{"formula": "SrZrO3", "sg": "R3c", "case": "on the lattice of CaZrO3", "xc": "HSE06+BSE", "binding energy of the lowest zero-momentum exciton [eV]": 0.495, "n(589 nm) with excitonic effects": 2.164}
{"formula": "RhCo2Sn", "sg": "P4/mmm", "xc": "DFT-r2SCAN", "near-Fermi-level density of states (DOS, window half-width ≈ 0.2 eV) [states/eV per atom]": 0.459, "mean magnitude of the group velocity on the Fermi surface [10⁵ m/s]": 3.795, "spin polarisation near the Fermi level [%]": -47.50, "largest local spin magnetic moment μ_spin [μB]": 1.812}